We ran PBEsol on HSE06 bands + SOC on zinc-blende ZnS (space group F-43m, #216) (+1% biaxial strain in the (110) plane) and found that its electron mobility at 300 K (mean over directions) is 420.8 cm²/(V s), its electron mobility at 300 K (in the strained plane, on average) is 427.1 cm²/(V s), its electron mobility at 300 K (normal to the strained plane) is 408.2 cm²/(V s), its hole mobility at 300 K (mean over directions) is 56.15 cm²/(V s), its hole mobility at 300 K (in the strained plane, on average) is 32.75 cm²/(V s) and its hole mobility at 300 K (normal to the strained plane) is 102.9 cm²/(V s). In the lab, unstrained ZnS (sphalerite, F-43m) shows an electron mobility of 180 cm²/(V s) (298 K). In the lab, unstrained ZnS (β, zincblende, F-43m) shows a hole mobility of 10 cm²/(V s). We ran MACE-MPA-0 (machine-learned potential) on PdNi2Sn4 (space group R-3m, #166) and found that its elastic constant C44 is 45.30 GPa, its Poisson's ratio (Hill average) is 0.317, its longitudinal speed of sound in a polycrystal is 4.043 km/s, its transverse speed of sound in a polycrystal is 2.094 km/s and its elastic Debye temperature is 257.7 K. We ran PET-MAD-S 1.6 (machine-learned potential) on Sc3As2S (space group Immm, #71) (-1% biaxial strain in the (100) plane) and found that its lowest optical phonon at the zone centre (negative if imaginary) is 107.8 cm⁻¹. When Zr3Nb3Ir2 (space group Pmm2) is calculated with GGA-PBEsol, the volume is 18 Å³ per atom. When BaMg2O3 (space group Immm) is calculated with optB86b-vdW, the computed smallest direct gap is 3.424 eV. When NbTe2Br2 (space group P-1, #2) (on the lattice of NbSe2Br2) is calculated with HSE06+D3(BJ) (remark: without LO-TO splitting), the highest zone-center phonon frequency is 296 cm⁻¹. When Ba2HFI2 (space group P-4m2, #115) is calculated with vdW-DF2, the volume is 31 Å³ per atom. When Ag2ZnSiSSe3 (space group Cm, #8) (-2.4% biaxial strain in the (100) plane) is calculated with HSE06 hybrid DFT, the lowest optical phonon at the zone centre (negative if imaginary) is 42.43 cm⁻¹. When A15 V3Ga (+1.5% biaxial strain in the (001) plane) is calculated with r2SCAN meta-GGA (remark: without LO-TO splitting), the highest zone-center phonon frequency is 265 cm⁻¹. We ran vdW-DF2 on GaAl3N4 (space group P-43m, #215) (-0.75% biaxial strain in the (001) plane) and found that its volume is 11 Å³ per atom. We ran r2SCAN meta-GGA on AlIn3N4 (space group P-43m, #215) and found that its bulk modulus is 156 GPa. When Hf4Sn2Bi3Sb3 (space group Fmm2, #42) is calculated with AM05, the density of states within about 0.4 eV of the Fermi level is 0.386 states/eV per atom and the energy of mixing from Hf2SnSb3 and Hf2SnBi3 in the P-4m2 structure is 32.90 meV/atom. We ran MACE-MPA-0 (machine-learned potential) on NbIr2 (space group Cmcm, #63) and found that its formation energy is -0.5 eV per atom. We ran r2SCAN meta-GGA on SnSiGe2 (space group R3m, #160) (+1.5% biaxial strain in the (0001) plane) and found that its density of states within about 0.2 eV of the Fermi level is 0.029 states/eV per atom, its energy relative to the unstrained cell is 4.842 meV/atom and its mean in-plane stress, positive in tension is 2.162 GPa. We ran r2SCAN meta-GGA on Cs2MgI4 (space group I4/mmm, #139) and found that its mean electron effective mass is 0.47 electron masses. We ran r2SCAN meta-GGA on RbGeH3 (space group R3m) and found that its volume is 18 Å³ per atom.